Simulation summary

1. atomic Si adsorbed on Si-terminated tetragonal WSi2(112) precovered with 14.5 Si per nm², 1.24 nm² cell: rev-vdW-DF2 (remark: this method missed its lab check on clean surfaces; the search may have missed a lower arrangement of the layer) formation energy ΔE_f with respect to gaseous SiH4 and H2 -0.15 eV, ΔΔE_ads vs. clean surface (positive = weaker binding) 0.01 eV
2. adsorbed H atom on the Al-terminated Al3Ta(110) surface precovered with 10.0 C atoms/nm², 1.4 nm² cell: RPBE//rev-vdW-DF2 (remark: the same calculation in rev-vdW-DF2 missed its lab check on clean surfaces; the surface itself rearranges; the layer rearranges into a lower form than its reference; may include a further rebuilding of the surface) ΔE_form, H2(g) reference -0.28 eV, ΔΔE_ads vs. clean surface (positive = weaker binding) -0.42 eV
3. interstitial H near SiO2 on Si-strained Si0.75Ge0.25(001), 0.6 Å into the amorphous SiO2 from interface 1, bonded to 1 Si at charge +1, bonded to 1 Si at charge -1, Fermi level at the VBM of Si0.75Ge0.25, against H2 molecules: hybrid DFT (HSE06) (remark: one site in one model; includes a wider rearrangement of the stack; not checked against measurements) E_form(q = +1) -0.32 eV
4. interstitial C near the interface of nitrided SiO2 on the polar faces of 4H-SiC, 0.6 Å into the amorphous SiO2 from interface 2, the C face, (000-1), of 4H-SiC against nitrided SiO2, bonded to 1 N + 1 O + 1 Si at charge +2, bonded to 1 N + 1 O + 2 Si at charge -2, Fermi level at the VBM of 4H-SiC, against graphite: hybrid DFT (HSE06) (remark: one site in one model; its depth differs with its charge; not checked against measurements) E_form(q = +1) 3.16 eV
5. SiH3SiHSiH3 on NiSi(111) with mixed Ni/Si termination and an iPr-amd precoverage of 1.3 per nm², 1.54 nm² cell, iPr-amd: N,N'-diisopropylacetamidinate: optB88-vdW//rev-vdW-DF2 (remark: the same calculation in rev-vdW-DF2 missed its lab check on clean surfaces; an adsorbed state may be short-lived) formation energy ΔE_f with respect to gaseous SiH4 and H2 -1.01 eV
6. HCO adsorbed on Ru(10-15) precovered with 8.9 O per nm², 1.35 nm² cell: rev-vdW-DF2 (remark: this method missed its lab check on clean surfaces; the layer rearranges into a higher form than its reference, and a lower one may exist; the search may have missed a lower arrangement of the layer) formation energy referenced to gas-phase CH4, H2O and H2 1.56 eV, ΔΔE_ads vs. clean surface (positive = weaker binding) 0.92 eV
7. MoO(OH)Cl2 on (110)-oriented tetragonal MoSi2 with a mixed Mo/Si terminating layer: rev-vdW-DF2 (remark: this method missed its lab check) energy of formation from Mo(s), HCl(g), H2O(g) and H2(g) -4.41 eV
8. H interstitial near the Ge(001) interface with Al2O3, 0.3 Å into the Ge from interface 2, the lower (001) face of Ge against Al2O3, bonded to 1 O at charge +1, bonded to 1 O at charge -1, Fermi level at the VBM of Ge, against H2 molecules: HISS (remark: one site in one model; the H stays a proton, with its electrons on the stack's own atoms; its depth differs with its charge; not checked against measurements) E_form(q = -1) 0.39 eV
9. Pt(CH3)3Cp adsorbed on Si-terminated PtSi(011) (axes b < a < c) precovered with 15.8 Si per nm², 1.58 nm² cell: optB88-vdW//rev-vdW-DF2 (remark: the same calculation in rev-vdW-DF2 missed its lab check on clean surfaces; the search may have missed a lower arrangement of the layer) formation energy (against Pt(CH3)3Cp(g)) -0.78 eV
10. H adatom on Ir(111) precovered with 5.8 N atoms per nm², 1.03 nm² cell: RPBE//rev-vdW-DF2 (remark: the same calculation in rev-vdW-DF2 missed its lab check on clean surfaces) ΔE_form, H2(g) reference -0.30 eV, ΔΔE_ads vs. clean surface (positive = weaker binding) 0.08 eV
11. Al(CH3)3Cl_ads on rhodium (100): optB88-vdW//rev-vdW-DF2 (remark: the same calculation in rev-vdW-DF2 missed its lab check) energy of formation from Al(s), CH4(g), HCl(g) and H2(g) -0.73 eV
12. Ni(tmeda)Cl adsorbed on Al-terminated Ni2Al3(10-11), tmeda: tetramethylethylenediamine: optB88-vdW//rev-vdW-DF2 (remark: the same calculation in rev-vdW-DF2 missed its lab check) formation energy (reference states: Ni(s), CH4(g), NH3(g), HCl(g), H2(g)) 1.40 eV
13. H_i near the interface of In0.5Ga0.5P grown pseudomorphically on GaAs(001), 4.2 Å into the GaAs from interface 1, bonded to 1 As + 1 Ga at charge +1, bonded to 1 Ga at charge -1, Fermi level at the VBM of GaAs, against H2 molecules: DFT (r2SCAN) (remark: one site in one model; not checked against measurements) E_form(q = +1) 0.98 eV, E_form(q = 0) 1.91 eV
14. NH2 on Ru/Si-terminated RuSi(110) (CsCl type) with 10.3 Si/nm² precoverage, 0.97 nm² cell: RPBE//rev-vdW-DF2 (remark: the same calculation in rev-vdW-DF2 missed its lab check on clean surfaces) formation energy ΔE_f with respect to gaseous NH3 and H2 -0.35 eV, ΔΔE_ads vs. clean surface (positive = weaker binding) -0.53 eV
15. H_i near the interface of Al0.5Ga0.5N grown pseudomorphically on GaN(0001), 2.7 Å into the GaN from interface 1, the Ga face, (0001), of GaN against Al0.5Ga0.5N, bonded to 1 N at charge +1, bonded to 3 Ga at charge -1, Fermi level at the VBM of GaN, against H2 molecules: DFT (r2SCAN) (remark: one site in one model; its depth differs with its charge; not checked against measurements) E_form(q = +1) -0.14 eV
16. Ti(C6H6)2(NH3) adsorbed on TiN(100) exposing both N and Ti atoms: optB88-vdW//rev-vdW-DF2 (remark: the same calculation in rev-vdW-DF2 missed its lab check) energy of formation from Ti(s), CH4(g), NH3(g) and H2(g) 11.36 eV
17. a Si vacancy near the interface of Al2O3 on Si(001), 0.4 Å into the Si from interface 2, the lower (001) face of Si against Al2O3, at a site bonded to 2 O + 2 Si, Fermi level at the VBM of Si, against Si: DFT (r2SCAN) (remark: one site in one model; includes a wider rearrangement of the stack; not checked against measurements) E_form(q = -2) 3.88 eV
18. O vacancy near the a-Al2O3/ZnO(11-20) interface, 1.3 Å into the amorphous Al2O3 from interface 2, at a site bonded to 2 Al + 1 Zn, Fermi level at the VBM of ZnO, against O2 molecules: hybrid DFT (HSE06) (remark: one site in one model; not checked against measurements) E_form(q = 0) 5.32 eV